Formula & System & Method & Remark & Result \\
\hline
monoclinic HfO$_{2}$(-111) hydroxylated to 2.3 bridged and 2.3 terminal OH groups/nm² & C atom (in C2H7HfNO; bonded to 3 H and N; one of 2 alike) of the adsorbed product of the step (O)2Hf(NMe2)2* + H2O → (O)2Hf(NMe2)(OH)* + HNMe2 (earlier: Hf(NMe2)4 binds at O-H and loses NMe2 as HNMe2, then the grafted group loses NMe2 as HNMe2 to another O-H), coverage 0.76 per nm² & r2SCAN+rVV10 & the product may have lower forms & length of the shortest carbon–hydrogen bond 1.09 angstrom; longest C–H bond 1.10 angstrom; bond distance R(C–N) 1.47 angstrom; height above the topmost non-hydrogen atom of the adsorbate-free surface 1.5 angstrom \\
Mo(110), with half a layer of O in threefold hollows (2×1) & C atom (bonded to 3 H and Hf, and to 2 Mo of the surface) of intact adsorbed HfCp2Me2, coverage 0.89 per nm² & r2SCAN+rVV10 & at best metastable, as a reacted form is lower & length of the shortest carbon–hydrogen bond 1.09 angstrom; longest C–H bond 1.11 angstrom; bond distance R(C–Hf) 2.39 angstrom; distance from C to the nearest surface Mo atom 2.33 angstrom; longest C–Mo bond length to the surface 2.57 angstrom; height above the topmost non-hydrogen atom of the adsorbate-free surface 1.0 angstrom \\
α-cristobalite SiO$_{2}$(101) with 4.9 Q³ silanols/nm² & C atom (bonded to 2 H, and to O and Si of the surface) of intact adsorbed CH2, coverage 0.61 per nm² & r2SCAN+rVV10 & at best metastable, as a reacted form is lower & length of the shortest carbon–hydrogen bond 1.08 angstrom; longest C–H bond 1.09 angstrom; C–O(surf) bond length 1.58 angstrom; C–Si(surf) bond length 2.01 angstrom; height above the topmost non-hydrogen atom of the adsorbate-free surface -0.9 angstrom \\
clean amorphous InGaZnO$_{4}$ & C atom (bonded to 3 H and Ga, and to Zn of the surface) of intact adsorbed GaMe3, coverage 0.86 per nm² & r2SCAN+rVV10 & one small patch, and a learned potential made the glass; at best metastable, as a reacted form is lower & length of the shortest carbon–hydrogen bond 1.09 angstrom; longest C–H bond 1.10 angstrom; bond distance R(C–Ga) 2.08 angstrom; C–Zn(surf) bond length 2.32 angstrom; height above the topmost non-hydrogen atom of the adsorbate-free surface 0.5 angstrom \\
bare GaAs(110) & C atom (in C2H6N; bonded to 3 H and N; one of 2 alike) of the adsorbed product of the step SiMe3(NMe2) → SiMe3* + NMe2*, coverage 0.74 per nm² & r2SCAN+rVV10 & the product may have lower forms & length of the shortest carbon–hydrogen bond 1.09 angstrom; longest C–H bond 1.10 angstrom; bond distance R(C–N) 1.45 angstrom; height above the topmost non-hydrogen atom of the adsorbate-free surface 2.4 angstrom \\
distorted cubic TaN(100) without adsorbates & C atom (bonded to 3 H and Si, and to Ta of the surface) of intact adsorbed SiMe2(NMe2)2, coverage 0.65 per nm² & r2SCAN+rVV10 & the thin slab distorts; the surface is metastable, as it has a lower form; partly dissociated, with a bond stretched by over 18% & length of the shortest carbon–hydrogen bond 1.09 angstrom; longest C–H bond 1.10 angstrom; bond distance R(C–Si) 1.90 angstrom; C–Ta(surf) bond length 2.81 angstrom; height above the topmost non-hydrogen atom of the adsorbate-free surface 2.1 angstrom \\
clean C54 TiSi$_{2}$(001) surface & C atom (in C2H6N; bonded to 3 H and N; one of 6 alike) of reacted Sn(NMe2)4 (split into C2H6NSn (on Si and Ti), 2 × C2H6N (on Ti) and C2H6N (on Si)), coverage 0.64 per nm² & r2SCAN+rVV10 & the thin slab distorts; the surface is metastable, as it has a lower form; other products may be lower & length of the shortest carbon–hydrogen bond 1.09 angstrom; longest C–H bond 1.10 angstrom; bond distance R(C–N) 1.46 angstrom; height above the topmost non-hydrogen atom of the adsorbate-free surface 2.9 angstrom \\
bare NiAl(110) & C atom (bonded to 2 H, N and C) of intact adsorbed HNEtMe, coverage 1.08 per nm² & r2SCAN+rVV10 & - & length of the shortest carbon–hydrogen bond 1.09 angstrom; longest C–H bond 1.10 angstrom; bond distance R(C–N) 1.48 angstrom; bond length d(C-C) 1.52 angstrom; height above the topmost non-hydrogen atom of the adsorbate-free surface 3.0 angstrom \\